{"formula": "monoclinic ZrO2", "sg": "P21/c", "case": "pair made of a Sr-for-Zr substitution and a Nb-for-Zr substitution, charge -2, spin 1/2, about C1 symmetry, nucleus: Nb with 7 O at 1.94 to 2.29 Å, part of the defect and with the most spin", "xc": "r²SCAN on HSE06 geometries", "remark": "transition-metal guests' couplings missed their lab check; the orbital term is left out, and may be large; in a test radical the isotropic part was over 25% off the all-electron value", "dipolar ⁹³Nb hyperfine coupling T (A∥ = A_iso + 2T) [MHz]": -86.5}
{"formula": "beta-Si3N4", "sg": "P63/m", "case": "Nb on Si's site, charge -1, spin 1, about Cs symmetry, nucleus: Nb with 5 N at 1.96 to 2.60 Å, part of the defect and with the most spin", "xc": "r²SCAN on HSE06 geometries", "remark": "transition-metal guests' couplings missed their lab check; the orbital term is left out, and may be large; in a test radical the isotropic part was over 25% off the all-electron value", "dipolar ⁹³Nb hyperfine coupling T (A∥ = A_iso + 2T) [MHz]": 29.7}